First-principles data

We ran PBEsol+D3(BJ) on a Li2CaBr4(110) slab (C2/m) (d_slab = 16.2 Å) and found that its computed bandgap is 4.3 eV.
We ran r2SCAN meta-GGA on a RhCo4(110) slab (I4/mmm) (d_slab = 3.6 Å) and found that its computed bandgap is 0.0 eV.
When a MoSn5(100) slab (I4/mcm) (d_slab = 3.6 Å) is calculated with HSE06 hybrid DFT, the computed bandgap is 0.0 eV.
When the (001) surface of LaCo4B4 (P42/n) (5.6 Å film) is calculated with HSE06 hybrid DFT, the computed bandgap is 0.0 eV.
We ran HSE06 hybrid DFT on YZrZn6 (P-6m2) and found that its computed bandgap is 0.0 eV.
When a LiPoO2Br(001) slab (P21/m) (d_slab = 14.3 Å) is calculated with r2SCAN meta-GGA, the computed bandgap is 2.1 eV.
We ran HSE06 hybrid DFT on the (100) surface of Ag8Al (I4/mmm) (8.5 Å film) and found that its computed bandgap is 0.0 eV.
We ran r2SCAN+rVV10 on a Ca3RhGa3Ge2(10-10) slab (P-62m) (d_slab = 17.8 Å) and found that its computed bandgap is 0.0 eV.